DFT results

r2SCAN+rVV10 run on BaBi2S6U in R-3 finished: electron band mass = 14.00 m₀